Computed values

At the a mean-field microkinetic model on optB88-vdW//rev-vdW-DF2 (worse than guessing on published processes) level, thermal ALD of Rh on Rh(111) using Rh(hfac)(CO)₂ followed by CH₃CH(CH₃)OH (doses: 10 Pa for 2 s then 100 Pa for 10 s, with 5 s purges, hfac: hexafluoroacetylacetonate) (remark: this model missed its lab check; the model has no sink for the precursor's carbon, so any that stays limits growth; no growth of Rh, with solid RhF3 favoured; that may be false, as this functional puts deposition too far uphill) shows a net Rh atom uptake per ALD cycle at 300 °C of 0.00 atoms/nm² and a net Rh atom uptake per ALD cycle at 400 °C of 0.00 atoms/nm².